Within r²SCAN+rVV10, the reaction O-SiI3* + H2O → O-SiI2(OH)* + HI (co-reactant's ligand exchange; following O-H* + SiI4 → O-SiI3* + HI; the grafted Si is bonded to one O of the surface) on hydroxylated α-cristobalite SiO2(101) (single silanols, 4.9 OH/nm²) (1.63 nm² surface cell) (remark: this method missed its lab check on barriers) is found to have an activation barrier (from the adsorbed state) of 0.82 eV, a transition-state energy (relative to the separated reactants) of 0.05 eV and a reverse barrier (from the adsorbed products) of 1.01 eV. The reaction Ge2H6(g) → Ge2H5* + H* (dissociative adsorption) at the two atoms of the upper terrace's last dimer (bare Si and bare Si) on otherwise H-covered Si(001)-2×1 with rebonded SB steps (4.73 nm² cell) was studied in HSE06-D3(BJ)//r²SCAN+rVV10 with a ωB97M-V cluster correction (remark: r2SCAN+rVV10 missed its lab check on barriers), where its activation barrier (from the adsorbed state) equals 0.25 eV, its transition-state energy (relative to the separated reactants) equals -0.24 eV, its reverse barrier equals 2.50 eV and its overall barrier (largest rise from any state to a later one) equals 0.25 eV. Within r²SCAN+rVV10, the reaction N-AlMe(NH2)* + NH3 → N-Al(NH2)2* + CH4 (co-reactant's ligand exchange; following N-H* + AlMe3 → N-AlMe2* + CH4 and then N-AlMe2* + NH3 → N-AlMe(NH2)* + CH4; the grafted Al is bonded to one N and two NH2 of the surface) on β-Si3N4(0001) functionalized with 6.0 NH2 and 6.0 NH per square nanometer (1.50 nm² surface cell) (remark: this method missed its lab check on barriers) is found to have an activation barrier (from the adsorbed state) of 1.53 eV, a transition-state energy (relative to the separated reactants) of 1.10 eV and a reverse barrier (from an intermediate) of 2.28 eV. Within HSE06-D3(BJ)//r²SCAN+rVV10, the etch step (*Ge)2GeH2 → the surface without it + GeH2(g) (GeH2 leaving; once the site has reacted with 1 H2) on (2×1)-reconstructed Ge(100) surface with each dimer atom capped by a single H (1.28 nm² supercell) (remark: r2SCAN+rVV10 missed its lab check on barriers; a lower path may exist; no saddle was found) is found to have an activation barrier of 4.15 eV.